DFT results

Q: What does r2SCAN+rVV10 give for a shorted capacitor of wurtzite AlN (0001) between RhAl(110) electrodes (8 cation planes thick, CsCl-type RhAl strained to fit the film, abrupt single-domain model, polarized from bottom to top, with one N vacancy in the outermost layer at the bottom interface, one per 83 Å², neutral cell, planes counted from the interface that the polarization points away from) (remark: not checked against measurements; the electrode is strained by up to 6.4%; an electrode reconstructed)?
A: The average Bader charge of the cations in cation plane 7 is 2.40 e and the average Bader charge of the cations in cation plane 8 is 2.23 e.

Task: estimate the r2SCAN+rVV10 result for (001)-oriented polar orthorhombic Hf0.5Zr0.5O2 (space group Pca2_1) between short-circuited titanium-terminated TiN(111) electrodes (8 cation planes thick, ordered alloy, rock-salt TiN strained to fit the film, abrupt single-domain model, polarization counted from cubic fluorite, with La in place of all the outermost cations and 1/2 O removed for each outermost cation at its top interface, polarized toward the top interface, planes counted from the interface that the polarization points away from) (remark: not checked against measurements).
Answer: average Bader charge of the cations in cation plane 7 2.64 e and average Bader charge of the cations in cation plane 8 1.70 e

Q: What does r2SCAN+rVV10 give for a tetragonal PbZr0.5Ti0.5O3(001) thin film (space group P4mm) with iridium (001) top and bottom electrodes shorted together (16 cation planes thick, ending in (Zr,Ti)O2 below and PbO above, ordered alloy, fcc Ir strained to fit the film, abrupt single-domain model, polarized away from the top interface, planes counted from the interface that the polarization points away from) (remark: not checked against measurements)?
A: The average Bader charge of the cations in cation plane 7 is 1.40 e, the average Bader charge of the cations in cation plane 8 is 2.46 e, the average Bader charge of the cations in cation plane 9 is 1.40 e, the average Bader charge of the cations in cation plane 10 is 2.46 e, the average Bader charge of the cations in cation plane 11 is 1.40 e and the average Bader charge of the cations in cation plane 12 is 2.46 e.

Task: estimate the r2SCAN+rVV10 result for (0001)-oriented wurtzite Zn0.67Mg0.33O between short-circuited nitrogen-terminated HfN(111) electrodes (8 cation layers thick, ordered alloy with zigzag minority-cation chains, rocksalt HfN strained to match the film, abrupt interfaces, single domain, layers numbered from the interface the polarization points away from) (remark: not checked against measurements; an electrode reconstructed).
Answer: average Bader charge of the cations in cation plane 7 1.41 e and average Bader charge of the cations in cation plane 8 1.40 e

Task: estimate the r2SCAN+rVV10 result for a tetragonal PbTiO3(001) thin film (space group P4mm) with chromium (001) top and bottom electrodes shorted together (16 cation planes thick, ending in TiO2 below and PbO above, bcc Cr strained to fit the film, abrupt single-domain model, polarized away from the top interface, planes counted from the interface that the polarization points away from) (remark: not checked against measurements).
Answer: average Bader charge of the cations in cation plane 7 1.42 e, average Bader charge of the cations in cation plane 8 2.28 e, average Bader charge of the cations in cation plane 9 1.43 e, average Bader charge of the cations in cation plane 10 2.28 e, average Bader charge of the cations in cation plane 11 1.43 e and average Bader charge of the cations in cation plane 12 2.28 e